DFT results

Q: What does r2SCAN+rVV10 with HSE06 band edges give for BN (0001) (P63/mmc) on a MoSe2 (0001) (P63/mmc) substrate, fit 2?
A: The valence band discontinuity ΔEv (positive if higher in BN) is -1.56 eV and the conduction band discontinuity ΔEc (positive if higher in BN) is 2.56 eV.

Q: What does r2SCAN+rVV10 with HSE06 band edges give for P42/mnm SnO2(101) on P42/mnm TiO2(101), fit 3?
A: The valence band discontinuity ΔEv (positive if higher in SnO2) is -0.526 eV and the conduction band discontinuity ΔEc (positive if higher in SnO2) is -1.05 eV.

Q: What does r2SCAN+rVV10 with HSE06 band edges give for CaZn2P2 (0001) (P-3m1) on a Li2ZrF6 (10-10) (P-31m) substrate?
A: The valence band discontinuity ΔEv (positive if higher in CaZn2P2) is 6.49 eV and the conduction band discontinuity ΔEc (positive if higher in CaZn2P2) is -0.995 eV.

Q: What does r2SCAN+rVV10 with HSE06 band edges give for Ag2SeO4 (001) (Fddd) on an Ag2SO4 (001) (Fddd) substrate?
A: The valence band discontinuity ΔEv (positive if higher in Ag2SeO4) is -0.226 eV and the conduction band discontinuity ΔEc (positive if higher in Ag2SeO4) is -1.35 eV.

Task: estimate the r2SCAN+rVV10 with HSE06 band edges result for KLaS2 (10-11) (R-3m) on an YOF (0001) (R-3m) substrate, fit 3.
Answer: valence band discontinuity ΔEv (positive if higher in KLaS2) 1.86 eV and conduction band discontinuity ΔEc (positive if higher in KLaS2) -1.35 eV

Task: estimate the r2SCAN+rVV10 with HSE06 band edges result for ZnSnP2 (100) (I-42d) on a BaTiO3 (100) (Amm2) substrate, fit 2.
Answer: valence band discontinuity ΔEv (positive if higher in ZnSnP2) 2.00 eV and conduction band discontinuity ΔEc (positive if higher in ZnSnP2) 0.205 eV

Task: estimate the r2SCAN+rVV10 with HSE06 band edges result for CsCl (110) (Pm-3m) on a ZnS (100) (F-43m) substrate.
Answer: valence band discontinuity ΔEv (positive if higher in CsCl) -1.66 eV and conduction band discontinuity ΔEc (positive if higher in CsCl) 1.53 eV

Task: estimate the r2SCAN+rVV10 with HSE06 band edges result for LaOBr (001) (P4/nmm) on a KYS2 (0001) (R-3m) substrate, fit 2.
Answer: valence band discontinuity ΔEv (positive if higher in LaOBr) -4.29 eV and conduction band discontinuity ΔEc (positive if higher in LaOBr) -2.52 eV